First-principles data

PBEsol + Boltzmann transport with a constant relaxation time predicts that beta-LiAg (Pm-3m) (at the r2SCAN equilibrium geometry) (remark: the same calculation in r2SCAN missed its lab check on Hall coefficients for a constant mean free path) has an ordinary Hall coefficient R0 in the weak-field limit at 295 K (negative for electron-like carriers) of -0.666 ×10⁻¹⁰ m³/C.
r2SCAN + defect scattering theory gives carbon displaced off-center from the silicon lattice site in cubic ruthenium monosilicide (RuSi) (Pm-3m) (remark: not checked against measurements) a residual resistivity increase per at.% of defects, dilute limit of 9.39 μΩ cm per at.%.
rev-vdW-DF2 predicts that the reaction Mo((CH3)3CN)2Cl2(g) + CH3CH2OH(g) → Mo(s) + 2 CH3C(CH3)NH(g) + CH3CHO(g) + C2H4(g) + 2 HCl(g) (remark: this method missed its lab check, putting depositions too far uphill) has a reaction energy (electronic) of 4.16 eV, a reaction Gibbs energy at 200 °C with all gaseous species at partial pressures of 1 bar of 0.69 eV, a reaction Gibbs energy at 300 °C with all gaseous species at partial pressures of 1 bar of 0.06 eV and a reaction Gibbs energy at 400 °C with all gaseous species at partial pressures of 1 bar of -0.56 eV.
rev-vdW-DF2//r2SCAN+rVV10 gives the etch step (*Si)SiCl3 + Cl(g) → *Si• + SiCl4(g) (Cl• breaking the last Si-Si back bond; once the site has reacted with 2 HCl) on Si(111) with one H on each top Si atom (1.15 nm² slab cell) (remark: not checked against measurements; its electronic state is in doubt; the path was followed in a higher electronic state) a product desorption energy of 0.33 eV.
DFT-PBEsol predicts that the twin boundary on the (213) plane of β-Sn (remark: not checked against measurements; a lower structure may exist; may depend on the cell's size) has a work of separation (W_sep) of 0.82 J m⁻².
rev-vdW-DF2 gives the surface step SiI3OC(CH3)(CHC(CH3)(O))* → SiI2OC(CH3)(CHC(CH3)(O))* + I* on the Ni/Si-terminated NiSi(111) surface (remark: not checked against measurements; a lower, chelated state may have been missed) a reaction energy with each species adsorbed separately of -1.65 eV.
DFT-r2SCAN gives a Ga atom (neighbours O at 1.85, 1.88, 1.92 and 2.02 Å; H at 1.85 Å; nearest metal Zn at 2.86 Å; 1.85 Å from the defect) at an O vacancy holding one H (charge 0; as H on metal; the missing O was bonded to 1 In, 1 Ga and 2 Zn; nearest metals Zn at 1.7 Å, Zn at 1.9 Å, Ga at 2.2 Å, In at 2.3 Å and Zn at 2.8 Å) in amorphous multicomponent oxide with In, Ga and Zn cations in a mole ratio of 1:3:6 (remark: not checked against measurements; a learned potential made the glass; it may ionize in a larger cell; this method's Ga and In couplings were 30 to 70% too small in two measured radicals; the isotropic part lacks core polarization; this form is never the stable one in HSE06) a ⁶⁹Ga isotropic hyperfine coupling constant of 213 MHz, a smallest-magnitude principal value of the ⁶⁹Ga hyperfine tensor of 199 MHz, a ⁶⁹Ga HFC tensor principal value of intermediate magnitude of 199 MHz and a largest-magnitude principal value of the ⁶⁹Ga hyperfine tensor of 240 MHz.
DFT-r2SCAN gives an O atom (bonded to 1 In, 1 Ga and 2 Zn; 3.23 Å from the defect) at an O vacancy (charge +2; the missing O was bonded to 2 In and 2 Zn; nearest metals Zn at 1.6 Å, Zn at 1.9 Å, In at 2.5 Å, In at 2.6 Å and Ga at 3.0 Å) in InGaZnO4 quenched into the amorphous state at 270 K ps⁻¹ (remark: such values missed their lab check; a learned potential made the glass; includes a lasting rearrangement of the glass) a ¹⁷O quadrupole coupling C_Q (eQV_zz/h) of -1.29 MHz and an EFG asymmetry parameter η of 0.61.
DD-PBE0 on HSE06 geometries predicts that a nearest-neighbor N_i–N_i pair in monoclinic hafnium dioxide (P21/c) (charge -1, spin 1/2, about Ci symmetry, nucleus: Hf with 7 O at 2.04 to 2.28 Å and 1 N at 2.43 Å, 2.43 Å from the atom with the most spin, mean of 2 alike) has a Voronoi spin population of the atom of 0.024 electrons.
RPBE//rev-vdW-DF2 predicts that the reaction SiOCH(CH3)2* → CH3CH(CH3)O* + Si* on Si-terminated C54-TiSi2(111) (remark: not checked against measurements; the surface itself rearranges) has a reaction energy with each species adsorbed separately of 0.11 eV.
DFT-r2SCAN predicts that an O atom (neighbours Ga at 1.95 Å (which has 3 O), Ga at 1.97 Å (5 O), Ga at 2.00 Å (4 O), Ga at 2.10 Å (5 O); 2.22 Å from the defect) at an O vacancy (charge 0; the missing O was bonded to 3 Ga; nearest metals Ga at 1.6 Å, Ga at 1.6 Å, Ga at 1.9 Å, Ga at 3.4 Å and Ga at 3.5 Å) in amorphous form of Ga2O3 (remark: not checked against measurements; a learned potential made the glass; with the core hole its sign may differ) has an initial-state ΔBE(O 1s) vs. the O mean in the defect-free film of 1.00 eV and an O 1s BE shift (initial state only, same atom, defective minus pristine) of 0.97 eV.
ωB97M-V//ωB97X-D3(BJ) gives the reaction SiH3(NCO)(g) + e⁻ → SiH2(NCO)⁺(g) + H⁻(g) + e⁻ (remark: not checked against measurements) a minimum energy thermochemically required for the reaction at 0 K of 10.61 eV.
PBEsol on HSE06 geometries predicts that a nearest-neighbor H_i–N_O pair in rutile germanium oxide (charge +1, spin 1/2, about Cs symmetry, nucleus: O with 3 Ge at 1.89 to 1.92 Å and 1 H at 2.14 Å, 2.67 Å from the atom with the most spin, mean of 2 alike) has a ¹⁷O Fermi contact term of -6.22 MHz, a ¹⁷O dipolar hyperfine coupling T (A∥ = a_iso + 2T) of -5.04 MHz, a ¹⁷O quadrupole coupling constant of 7.38 MHz and a Voronoi spin population of the atom of 0.029 electrons.
HSE06 ΔSCF on r2SCAN+rVV10 geometries predicts that a surface O atom (bonded to H and 2 Al, and to Ir of the adsorbate; donating 2 H bonds to O; level with the adsorbate-free surface's top heavy atom; one of 2 alike) beside the adsorbed product of the step O-H* + Ir(acac)3 → O-Ir(acac)2* + Hacac on hydroxylated α-Al2O3(0001) termination with 15.3 μ-OH/nm² (surface coverage 0.73 nm⁻²) (remark: its lab check passed, but had no case like this; the product may have lower forms) has an O 1s core-electron binding energy (CEBE) from the adsorbate-free substrate's vacuum level on a scale anchored to one measured line of 536.45 eV and an oxygen 1s core-electron binding energy shift (ΔCEBE) from the same level in the substrate of 2.29 eV.
r2SCAN on r2SCAN+rVV10 geometries predicts that a Si atom (in H9NSi3; bonded to 3 H and N) of reacted trisilylamine (rearranged) on bare MgO (100) substrate (surface coverage 0.71 nm⁻²) (remark: other products may be lower) has a ground-state Bader charge of Si of 2.74 e, a QTAIM charge of Si in the presence of the core hole, including the hole's charge of 2.10 e and a Bader electrons gained by the adsorbate upon core-hole creation (overestimates the charge transfer) of 0.15.
ωB97M-V//ωB97X-D3(BJ) gives the gas-phase dissociation GaEt2⁺ → GaEt + C2H5⁺ (remark: not checked against measurements) an energy change on dissociation at 0 K of 3.43 eV.
r2SCAN on HSE06 geometries gives the V_In defect in indium monophosphide (InP) (charge -1, spin 1, about C2v symmetry) (remark: a lower, rearranged state exists; the ground state is unsure) a combined contribution of all indium atoms to the net spin magnetisation of 0.07 electrons and a combined contribution of all phosphorus atoms to the net spin magnetisation of 1.93 electrons.
DFT-r2SCAN gives C at the coincidence interface of Ir(111) with Ti-terminated TiN(111) (most stable site, one solute atom per 1.02 nm², matched at 16:13 surface cells, rotated by 13.9°, TiN strained by 0.8% and 0.8%) (remark: an idealized interface, with no sites tried inside the TiN) a distance from the C solute to the nearest Ir atom of 1.98 Å, a distance from the C solute to the nearest Ti atom of 2.19 Å, a C solute charge from Bader analysis of -1.05 e and a Voronoi polyhedral volume of the C solute atom of 9.6 Å3.
scalar-relativistic r2SCAN gives a pair of neutral Zn and Pt atoms in vacuum (best candidate found for the electronic ground state) an E_HOMO at R = 0.8 Å of -5.31 eV, an E_HOMO at R = 0.9 Å of -5.16 eV, an E_HOMO at R = 1 Å of -5.00 eV, an E_HOMO at R = 1.1 Å of -4.87 eV, an E_HOMO at R = 1.2 Å of -4.74 eV and an E_HOMO at R = 1.3 Å of -4.63 eV.
optB88-vdW//r2SCAN+rVV10 gives the reaction C2H6ClOSi* + H* → C2H7ClOSi at a full inhibitor layer of dichlorodimethylsilane (bound by SiMe2Cl2 + H* → SiC2H6Cl* + HCl; 2.8 per nm²) on amorphous SiO2 with 4.1×10¹⁴ OH/cm² (in-plane cell area 1.45 nm²) (remark: r2SCAN+rVV10 missed its lab check on layers' densities and losses; one patch of a glass that a learned potential made; the slab has a lower form) a ΔE‡ of 1.81 eV, a ΔE_rxn (adsorbed products) of 1.74 eV, a reaction energy with products at infinite separation of 2.52 eV and a desorption energy of the gaseous by-product of 0.78 eV.
rev-vdW-DF2 predicts that atomic Cl adsorbed on Al/Sc-terminated Al3Sc(111) precovered with 13.8 Al per nm² (slab cell with a surface area of 1.16 nm²) (remark: this method missed its lab check on clean surfaces) has an adsorption energy (negative values indicate binding) of -3.65 eV and an adsorption energy penalty vs. the clean surface (positive = weaker binding) of 0.37 eV.
scalar-relativistic r2SCAN predicts that a pair of neutral Be and Si atoms in vacuum (best candidate found for the electronic ground state) has an energy of the second-lowest electron configuration found relative to the lowest at r = 0.25 Å of 0.80 eV, an energy of the second-lowest electron configuration found relative to the lowest at r = 0.5 Å of 0.47 eV, an energy of the second-lowest electron configuration found relative to the lowest at r = 0.6 Å of 0.41 eV, an energy of the second-lowest electron configuration found relative to the lowest at r = 0.7 Å of 0.89 eV, an energy of the second-lowest electron configuration found relative to the lowest at r = 0.9 Å of 0.93 eV and an energy of the second-lowest electron configuration found relative to the lowest at r = 1 Å of 0.62 eV.
LAK on r2SCAN geometries gives an O atom (bonded to 2 Ga and 1 Zn; 2.73 Å from the defect) at interstitial H (charge +1; as a hydroxyl; nearest metals Ga at 2.3 Å, Zn at 2.3 Å, Ga at 2.4 Å, Ga at 2.6 Å and Zn at 2.8 Å) in amorphous GaZnO_x (Ga/Zn = 1/1) (remark: such values missed their lab check; a learned potential made the glass) a ¹⁷O quadrupole coupling C_Q (eQV_zz/h) of 4.40 MHz.
HSE06 on r2SCAN geometries gives a Ga atom (bonded to 4 O; 3.49 Å from the defect) at interstitial H (charge +1; as a hydroxyl; nearest metals Ga at 2.4 Å, Ga at 2.5 Å, In at 2.6 Å, In at 2.9 Å and In at 3.1 Å) in amorphous InGaO_x (In/Ga = 1/2) (remark: such values missed their lab check; a learned potential made the glass) a ⁷¹Ga C_Q of 14.5 MHz.